Computed values

Q: What does rev-vdW-DF2 give for a bilayer of SnSSe (S-Sn-Se from the bottom) on GaSe midway between AbbA BaC and AbbA CbA stacking (sites lettered from the bottom, anions in capitals, strained to a common lattice) (remark: not checked against measurements)?
A: The electrostatic potential step (vacuum above minus below) is 180.5 mV.

Q: What does HSE give for tetragonal (P42/nmc) HfO2 with Sc on 6.25% of the cation sites and V on 6.25% of the cation sites (stress-free, one quasi-random Hf28Sc2V2O64 cell) (remark: not checked against measurements; the tetragonal cell is distorted, and is tetragonal only on average)?
A: The calculated band gap (counting any defect levels) is 4.13 eV.

Task: estimate the harmonic transition-state theory on r²SCAN+rVV10//rev-vdW-DF2 result for the reaction Rh(cod)(Cp)* → Rh(cod)* + (Cp)* on Rh(111) precovered with 5.7 NH per nm² (1.57 nm² cell, cod: 1,5-cyclooctadiene) (remark: the same calculation in rev-vdW-DF2 missed its lab check on clean surfaces' barriers; the barrier may be too high, as the path starts above the reactants' lowest state; a lower path may have been missed; the slab's lower magnetic state isn't used; may be too fast, as any rise to the separated fragments isn't counted).
Answer: log10 of the forward rate constant in s⁻¹ (200 °C) -11.6, log10 of the forward rate constant in s⁻¹ (300 °C) -7.3, log10 of the forward rate constant in s⁻¹ (400 °C) -4.3 and log10 of the reaction probability per collision from the gas (300 °C, if the layer doesn't block it) -14.5

Task: estimate the r²SCAN on r²SCAN+rVV10 geometries result for a Cl atom (bonded to Cl, and to N and Hf of the surface) of intact adsorbed Cl2 on aminated monoclinic HfO₂(001) slab with 3.8 NH₂ and 3.8 OH per nm², both in bridge sites (0.95 nm⁻² coverage) (remark: the surface is metastable, as it has a lower form; at best metastable, as a reacted form is lower; a bond of the surface opens).
Answer: Bader charge of Cl (ground state) -0.06 e

Task: estimate the r²SCAN+rVV10 result for a loss peak (mostly the antisymmetric C-H stretch of CH3 bonded to C) in the infrared difference spectrum (after less before, reacting groups only, field normal to the surface, 20 cm-1 line width) of the step N-Hf(NH2)(NEtMe)2* + NH3 → N-Hf(NH2)2(NEtMe)* + HNEtMe (earlier: Hf(NEtMe)4 binds at N-H and loses NEtMe as HNEtMe, then NH3 replaces the grafted group's NEtMe with NH2, releasing HNEtMe) on β-Si₃N₄(0001) with 6.0 NH₂/nm² and 6.0 NH/nm² (1.5 nm² per periodic cell) (remark: such values missed their lab check in r2SCAN+rVV10; the product may have lower forms).
Answer: harmonic wavenumber 3085 cm-1

Task: estimate the HSE06-D3(BJ)//r²SCAN+rVV10 result for the etch step (*Ge)GeH(OH)2 → *GeH + Ge(OH)2(g) (Ge(OH)2 leaving) on Ge(111) surface with each topmost Ge atom bonded to one H atom (A_cell = 1.25 nm²) (remark: its k-points omit Γ, so the gap may be too wide).
Answer: calculated gap of the thin slab with its surface states (before the step) 1.82 eV, highest occupied level of the slab (before the step, relative to vacuum) -4.92 eV, lowest unoccupied level of the slab (before the step, relative to vacuum) -3.10 eV, calculated gap of the thin slab with its surface states (at the transition state) 1.60 eV, calculated gap of the thin slab with its surface states (after the step, with any gaseous product gone) 1.82 eV and highest occupied level of the slab (after the step, with any gaseous product gone, relative to vacuum) -4.87 eV

Task: estimate the HSE result for interstitial H near the interface of HfSiO4 on Si(001) (0.2 Å into the amorphous HfSiO4 from interface 1, the upper (001) face of Si against HfSiO4, bonded to 1 Hf + 1 Si at charge +1, bonded to 1 Si at charge -1) (remark: one site in one model).
Answer: net spin moment (charge state +1) 0.00 μB, length of the H atom's shortest bond, to Si (charge state +1) 1.510 Å and intrinsic atomic orbital (IAO) charge of the H atom (charge state +1) -0.16 e

Q: What does r²SCAN+rVV10 give for the etch step (*C)2(*CH)CH + F2(g) → (*C)2CHF + *CHF (F2 breaking the C-C dimer bond) on diamond(100)-(2×1) with H on both atoms of every dimer, one each (1.01 nm² slab cell)?
A: The length of the new C-F bond in the product (shorter of two) is 1.39 Å and the length of the new C-F bond in the product (longer of two) is 1.40 Å.